Calculated properties

We ran r²SCAN+rVV10 on a Se vacancy with added 2 F near the interface of amorphous Al2O3 on monolayer WSe2 (d = 1.6 Å from interface 1 into ML WSe2) (remark: one site in one model; the passivant doesn't stay bonded at the defect; not checked against measurements) and found that its binding energy (positive if bound) relative to 2 separate atoms of interstitial F 0.1 Å into the amorphous Al2O3 (Fermi level at the CBM of monolayer WSe2) is -0.58 eV.